At the hybrid DFT (HSE06) level, substitutional Mg on the Ga site paired with interstitial Ga in β-gallia (charge +1, spin 1/2, on the Ga site with 6 O at a mean 2.00 Å, about C1 symmetry, nucleus: O with 2 Ga at 1.82 Å and 1 Mg at 2.05 Å, 2.92 Å from the atom with the most spin) (remark: this charge is never the stable one) shows a ¹⁷O HFC principal value A$_{ii}$ (lowest in magnitude) of -63.9 MHz, a ¹⁷O principal hyperfine coupling constant (middle by magnitude) of -64.3 MHz, a ¹⁷O A-tensor eigenvalue of largest magnitude of -107 MHz and a core contribution to the ¹⁷O Fermi contact term of 10.7 MHz.